r2SCAN+rVV10 predicts that CsCl-type KCl has a formation energy per atom of -2.26 eV/atom. Measurements on KCl (NaCl type, Fm-3m) find a formation enthalpy of -436 kJ/mol, or -2.26 eV/atom.